{"formula": "N₂SiZn", "sg": "R3m", "case": "at 9 GPa", "xc": "DFT (LDA)", "volume [Å³ per atom]": 9.8}
{"formula": "HfNbNiSi₃", "sg": "Amm2", "xc": "DFT (LDA)", "volume [Å³ per atom]": 14.8}
{"formula": "Zr8CuRuRh2", "sg": "I4/mmm", "xc": "DFT (LDA)", "volume [Å³ per atom]": 18.2}
{"formula": "Br₃CaIn", "sg": "Cmcm", "xc": "DFT-PBEsol", "volume [Å³ per atom]": 31.1}
{"formula": "Na2MgZnB2N4", "sg": "C222", "xc": "DFT (r2SCAN)", "volume [Å³ per atom]": 14.4}
{"formula": "Ga₆HfSc", "sg": "P4/mmm", "xc": "vdW-DF2", "volume [Å³ per atom]": 19.5}
{"formula": "KNaLi2S2", "sg": "P4mm", "xc": "PET-MAD-S 1.6 (machine-learned potential)", "volume [Å³ per atom]": 20.0}
{"formula": "K₂Mg₂S₄Sr", "sg": "C2/m", "xc": "hybrid DFT (HSE06)", "volume [Å³ per atom]": 27.3}
{"formula": "Bi₂ScV₂Zr", "sg": "I4mm", "xc": "DFT (r2SCAN)", "volume [Å³ per atom]": 20.8}
{"formula": "CdHg₂Te₄Zn", "sg": "Amm2", "xc": "BEEF-vdW", "volume [Å³ per atom]": 35.9}
{"formula": "Co₄Ga₃Mn", "sg": "R3̄m", "xc": "SevenNet-0 (machine-learned potential)", "volume [Å³ per atom]": 11.8}
{"formula": "AlB₂GaIn₂N₆", "sg": "P1", "case": "at 1.5 GPa", "xc": "MACE-MPA-0 (machine-learned potential)", "volume [Å³ per atom]": 11.2}
{"formula": "Ca2AgSb", "sg": "Fm-3m", "xc": "DFT (LDA)", "volume [Å³ per atom]": 24.4}
{"formula": "In₂S₃Si₂Te₃", "sg": "Cm", "xc": "rVV10", "volume [Å³ per atom]": 27.4}
{"formula": "NaScW2O8", "sg": "I-4", "xc": "DFT-PBEsol", "volume [Å³ per atom]": 11.5}
{"formula": "AlInZn", "sg": "P4/nmm", "xc": "DFT-PBEsol", "volume [Å³ per atom]": 18.8}